Calculated properties

N_O defect in a-In-Ga-Zn-O with a cation ratio of In:Ga:Zn = 5:1:6, at an O site originally bonded to Zn at 1.97 Å, In at 2.05 Å, In at 2.12 Å, Zn at 2.33 Å, Fermi level at the conduction band minimum, against ½N2 and ½O2
functional: HISS
remark: a learned potential made the glass; not checked against measurements, and a related check on crystals missed; a single hole may be bound too weakly; one site in one model
defect formation energy E^f[X^q] for q = 0: 4.65 eV

β-Si3N4(0001) with 6.0 NH2 and 6.0 NH per nm², band of the symmetric N-H stretch of weakly hydrogen-bonded NH2 bonded to Si (2 modes per cell) at the reacting site before the step N-H* + SiMe3Cl → N-SiMe2Cl* + CH4, 1.5 nm² cell
functional: DFT (PBEsol)
mean internuclear distance r of the bonds taking part in the stretch: 1.023 angstrom

gaseous SiEt3, name: triethylsilicon
functional: r²SCAN-D4//ωB97X-D3(BJ)
remark: this method's mean absolute error is over its lab check's limit
adiabatic electron affinity (EA_a): 0.84 eV

underdense amorphous InGaZnO<sub>4</sub> of density 5.24 g/cm³, O atom (bonded to 3 In and 1 Ga; 3.86 Å from the defect) at interstitial H (charge +1; as a hydroxyl; nearest metals Zn at 2.5 Å, Zn at 2.5 Å, In at 2.8 Å, In at 2.8 Å and Ga at 2.9 Å)
functional: LAK on r²SCAN geometries
remark: such values missed their lab check; a learned potential made the glass; includes a lasting rearrangement of the glass
NQCC C_Q for ¹⁷O: 2.50 MHz